Simulation summary

individual ruthenium atom adsorbed on Co(0001) with 1/4 ML of ruthenium embedded in the first atomic layer by RPBE (remark: the added element's arrangement is assumed) → nearest-neighbour distance to Co at the preferred adsorption site 2.36 Å, height above the topmost atom of the clean surface at the most stable adsorption site 1.72 Å, q_Bader at the most stable adsorption site -0.06 e, Hirshfeld spin moment (absolute value) of the adsorbed atom at its global-minimum adsorption site 2.10 Bohr magnetons